{"formula": "amorphous In-Ga-Zn oxide (In:Ga:Zn = 3:2:1)", "case": "In atom (bonded to 6 O; 3.29 Å from the defect) at an O vacancy (charge +2; the missing O was bonded to 1 In and 2 Ga; nearest metals Ga at 1.9 Å, Ga at 2.1 Å, In at 2.1 Å, In at 3.3 Å and Ga at 3.5 Å)", "xc": "LAK on r2SCAN geometries", "remark": "such values missed their lab check, which had only other elements; a learned potential made the glass; includes a lasting rearrangement of the glass", "quadrupole coupling C_Q of ¹¹⁵In [MHz]": -232}
{"formula": "amorphous In-Zn-O with In:Zn = 2:1", "case": "In atom (bonded to 5 O; to 6 O without the defect; 2.46 Å from the defect) at an O vacancy (charge 0; the missing O was bonded to 4 In; nearest metals In at 1.7 Å, In at 2.4 Å, In at 2.5 Å, In at 2.8 Å and Zn at 3.7 Å)", "xc": "HSE06 on r2SCAN geometries", "remark": "such values missed their lab check, which had only other elements; a learned potential made the glass; includes a lasting rearrangement of the glass", "quadrupole coupling C_Q of ¹¹⁵In [MHz]": 302}